{"formula": "Ba7BiNb4O24V4", "sg": "P1", "xc": "DFT-HSE06", "calculated E_g [eV]": 0.76}
{"formula": "Ca2MgO3", "sg": "P-3m1", "xc": "DD-r2SCANH", "calculated E_g [eV]": 7.23}
{"formula": "OTi6Tl2", "sg": "I4/mmm", "xc": "DFT-HSE06", "calculated E_g [eV]": 0.00}
{"formula": "BaLaMgO6Ru", "sg": "I-4", "xc": "DFT-HSE06", "calculated E_g [eV]": 2.48}